DFT results

Calculations on W2RhCu (I4/mmm) with hybrid DFT (HSE06) (remark: without LO-TO splitting) yield a maximum zone-center phonon frequency (no LO-TO splitting) of 224 cm^-1.
With hybrid DFT (HSE06), we obtain for GePb3C3Sn (Amm2) a formation energy of 1.27 eV/atom.
Calculations on Co2WSi2 (Fmmm) with r2SCAN+rVV10 yield a V/N of 12.0 Å^3/atom.
With optB88-vdW, we obtain for Hf2IrNi3 (R-3m) an electronic DOS in a window of about ±0.2 eV centered on the Fermi energy of 0.775 states/eV per atom.
Calculations on ordered KCuSe0.75S0.25 (Imm2) with DFT (r2SCAN) yield a calculated band gap E_g of 0.60 eV.
With HSE12s, we obtain for Ti2Mo2C3N (Cmmm) an electronic DOS in a window of about ±0.2 eV centered on the Fermi energy of 0.227 states/eV per atom.
With DFT-LDA, we obtain for NbRuNiAl (P4mm) (remark: doubtful: it includes the strain energy of another functional's geometry) a formation energy of -0.40 eV/atom.
Calculations on AgCu2SbTe4 (I-42m) (-1.5% biaxial strain in the (110) plane) with MACE-MPA-0 (machine-learned potential) yield an energy relative to the unstrained structure of 2.644 meV/atom and an average of the two in-plane principal stresses (tension taken as positive) of -0.928 GPa.
Calculations on MgTiRhGa (F-43m) with PET-OMat-S+D3(BJ) (machine-learned potential) (remark: without LO-TO splitting) yield a maximum zone-center phonon frequency (no LO-TO splitting) of 341 cm^-1.
Calculations on Y2Cu2Zn (Immm) with PET-MAD-S 1.6 (machine-learned potential) yield a lowest zone-centre optic mode frequency (negative when imaginary) of 119.5 cm^-1.
Calculations on Sn2SeS3 (R-3m) with hybrid DFT (HSE06) yield a V/N of 24.5 Å^3/atom.
With DFT (PBEsol), we obtain for W4Ru (I4/m) (remark: without LO-TO splitting) a maximum zone-center phonon frequency (no LO-TO splitting) of 202 cm^-1.
With PET-OMat-S (machine-learned potential), we obtain for Zr4Fe2Pt2Bi3Sb (C2) a formation energy of -0.56 eV/atom.
Calculations on InGa2B2Sb5 (R3m) with HSE12s yield a V/N of 25.4 Å^3/atom.
Calculations on WTi3N4 (P3m1) with hybrid DFT (HSE06) yield a lowest zone-centre optic mode frequency (negative when imaginary) of 65.27 cm^-1.
With DFT (r2SCAN), we obtain for Ag2ZnSnS4 (I-4) (at 4 GPa) (remark: without LO-TO splitting) a maximum zone-center phonon frequency (no LO-TO splitting) of 365 cm^-1.